Simulation summary

[G₀W₀@r2SCAN] triclinic InReO₄F₂ (P1): computed excess of the least direct gap over the band gap by G0W0, before the exciton = 0.20 eV
[G₀W₀@r2SCAN] tetragonal NaAlS₂ (I-42d): computed excess of the least direct gap over the band gap by G0W0, before the exciton = 0.00 eV